First-principles data

amorphous In-Ga-Zn oxide (In:Ga:Zn = 1:1:2), O atom (neighbours Zn at 1.83 Å (which has 3 O), Ga at 1.85 Å (4 O), Zn at 1.95 Å (5 O); 3.48 Å from the defect) at an O vacancy (charge +2; the missing O was bonded to 1 Ga and 2 Zn; nearest metals Zn at 2.4 Å, Zn at 2.5 Å, Ga at 3.0 Å, Zn at 3.6 Å and Zn at 3.6 Å) by DFT-r2SCAN (remark: such values missed their lab check; a learned potential made the glass) => oxygen-17 quadrupolar coupling C_Q 4.36 MHz, quadrupolar asymmetry parameter ηQ 0.61
a-InGaZnO (In:Ga:Zn = 2:1:2), O atom (bonded to 1 In, 1 Ga and 1 Zn; 2.72 Å from the defect) at an O vacancy holding one H (charge -1; as H on metal; the missing O was bonded to 2 In and 2 Zn; nearest metals Zn at 2.0 Å, In at 2.1 Å, In at 2.3 Å, Zn at 2.4 Å and Ga at 2.7 Å) by LAK on r²SCAN geometries (remark: such values missed their lab check; a learned potential made the glass; it may ionize in a larger cell; metals trap two of the electrons, and in HSE06 such forms are almost never as stable as charge +1) => oxygen-17 quadrupolar coupling C_Q 5.18 MHz
low-density amorphous InGaZnO4 (5.24 g/cm³), O atom (bonded to 1 In, 1 Ga and 1 Zn at 1.87 to 2.10 Å), defect-free, quenched sample 4 by DFT-r2SCAN (remark: such values missed their lab check; a learned potential made the glass) => oxygen-17 quadrupolar coupling C_Q 4.27 MHz, quadrupolar asymmetry parameter ηQ 0.32
a-InGaZnO (In:Ga:Zn = 3:2:1), O atom (bonded to 2 In and 1 Ga; 3.35 Å from the defect) at an O vacancy (charge 0; the missing O was bonded to 2 In and 1 Ga; nearest metals In at 1.8 Å, In at 2.3 Å, Ga at 2.6 Å, Ga at 3.0 Å and Ga at 3.3 Å) by DFT-r2SCAN (remark: such values missed their lab check; a learned potential made the glass; it may ionize in a larger cell) => oxygen-17 quadrupolar coupling C_Q 5.68 MHz, quadrupolar asymmetry parameter ηQ 0.58
a-InGaZnO (In:Ga:Zn = 4:2:3), O atom (bonded to 2 In and 1 Zn; 3.88 Å from the defect) at interstitial H (charge +1; as a hydroxyl; nearest metals Zn at 2.3 Å, Zn at 2.4 Å, In at 2.7 Å, In at 2.8 Å and Ga at 2.9 Å) by LAK on r²SCAN geometries (remark: such values missed their lab check; a learned potential made the glass; the structure isn't a minimum in HSE06; includes a lasting rearrangement of the glass) => oxygen-17 quadrupolar coupling C_Q 5.37 MHz
a-InGaZnO (In:Ga:Zn = 1:2:1), O atom (bonded to 2 In and 2 Ga; 3.27 Å from the defect) at an O vacancy (charge 0; the missing O was bonded to 1 In, 2 Ga and 1 Zn; nearest metals In at 1.4 Å, Ga at 1.8 Å, Zn at 2.5 Å, Ga at 2.5 Å and Ga at 3.5 Å) by HSE06 on r²SCAN geometries (remark: such values missed their lab check; a learned potential made the glass) => oxygen-17 quadrupolar coupling C_Q -2.60 MHz
amorphous In-Ga-Zn oxide (In:Ga:Zn = 1:3:2), O atom (bonded to 2 Ga and 1 Zn; 2.57 Å from the defect) at an O vacancy holding one H (charge +1; as H on metal; the missing O was bonded to 2 In, 1 Ga and 1 Zn; nearest metals Ga at 1.7 Å, In at 2.1 Å, In at 2.6 Å, Zn at 2.6 Å and Ga at 3.7 Å) by DFT-r2SCAN (remark: such values missed their lab check; a learned potential made the glass) => oxygen-17 quadrupolar coupling C_Q 4.40 MHz, quadrupolar asymmetry parameter ηQ 0.35
a-InGaZnO (In:Ga:Zn = 5:1:3), O atom (bonded to 2 In and 1 Ga; 2.73 Å from the defect) at interstitial H (charge -1; as H on metal; nearest metals Zn at 1.7 Å, In at 1.8 Å, Zn at 2.6 Å, Zn at 3.1 Å and Ga at 3.2 Å) by LAK on r²SCAN geometries (remark: such values missed their lab check; a learned potential made the glass; usually not the lowest form at this charge) => oxygen-17 quadrupolar coupling C_Q 4.19 MHz
a-Ga-Zn-O (cation ratio Ga:Zn = 1:1), O atom (bonded to 2 Ga and 1 Zn; to 1 Ga and 2 Zn without the defect; 1.90 Å from the defect) at an O vacancy holding two H (charge 0; as two H on metals; the missing O was bonded to 2 Ga and 1 Zn; nearest metals Ga at 1.8 Å, Zn at 1.9 Å, Ga at 2.2 Å, Zn at 3.2 Å and Ga at 3.2 Å) by HSE06 on r²SCAN geometries (remark: such values missed their lab check; a learned potential made the glass) => oxygen-17 quadrupolar coupling C_Q 3.58 MHz
amorphous In-Ga-Zn oxide (In:Ga:Zn = 2:2:1), O atom (bonded to 3 Ga and 1 Zn at 1.90 to 2.02 Å), defect-free, quenched sample 3 by r²SCAN with semicore states (remark: such values missed their lab check; a learned potential made the glass) => oxygen-17 quadrupolar coupling C_Q 2.19 MHz
a-In-Ga-O (cation ratio In:Ga = 3:1), O atom (bonded to 3 In; to 4 In without the defect; 2.87 Å from the defect) at interstitial H (charge -1; as a hydroxyl; nearest metals In at 2.6 Å, In at 2.7 Å, In at 2.8 Å, In at 2.9 Å and In at 3.1 Å) by DFT-r2SCAN (remark: such values missed their lab check; a learned potential made the glass; it may ionize in a larger cell; metals trap two of the electrons, and in HSE06 such forms are almost never as stable as charge +1) => oxygen-17 quadrupolar coupling C_Q 4.77 MHz, quadrupolar asymmetry parameter ηQ 0.29
a-In-Zn-O (cation ratio In:Zn = 1:1), O atom (bonded to 2 In and 1 Zn at 2.07 to 2.27 Å), defect-free, quenched sample 3 by HSE06 on r²SCAN geometries (remark: such values missed their lab check; a learned potential made the glass; the sign means little, as η is near 1) => oxygen-17 quadrupolar coupling C_Q 3.88 MHz
a-In-Ga-O (cation ratio In:Ga = 1:2), O atom (bonded to 1 In and 2 Ga; 3.82 Å from the defect) at interstitial H (charge +1; as a hydroxyl; nearest metals Ga at 2.4 Å, Ga at 2.4 Å, Ga at 2.7 Å, Ga at 2.8 Å and Ga at 3.0 Å) by HSE06 on r²SCAN geometries (remark: such values missed their lab check; a learned potential made the glass; includes a lasting rearrangement of the glass; the sign means little, as η is near 1) => oxygen-17 quadrupolar coupling C_Q 4.87 MHz
a-In-Zn-O (cation ratio In:Zn = 5:1), O atom (bonded to 3 In and 1 Zn at 1.95 to 2.43 Å), defect-free, quenched sample 1 by HSE06 on r²SCAN geometries (remark: such values missed their lab check; a learned potential made the glass) => oxygen-17 quadrupolar coupling C_Q 4.01 MHz
a-InGaZnO (In:Ga:Zn = 3:1:2), O atom (bonded to 4 In at 2.07 to 2.54 Å), defect-free, quenched sample 2 by LAK on r²SCAN geometries (remark: such values missed their lab check; a learned potential made the glass) => oxygen-17 quadrupolar coupling C_Q 2.94 MHz
a-In-Zn-O (cation ratio In:Zn = 1:2), O atom (bonded to 2 In and 2 Zn; 3.30 Å from the defect) at interstitial H (charge -1; as a hydroxyl; nearest metals In at 2.6 Å, Zn at 2.7 Å, In at 2.8 Å, Zn at 2.8 Å and Zn at 2.9 Å) by DFT-r2SCAN (remark: such values missed their lab check; a learned potential made the glass; metals trap two of the electrons, and in HSE06 such forms are almost never as stable as charge +1; includes a lasting rearrangement of the glass) => oxygen-17 quadrupolar coupling C_Q 1.54 MHz, quadrupolar asymmetry parameter ηQ 0.60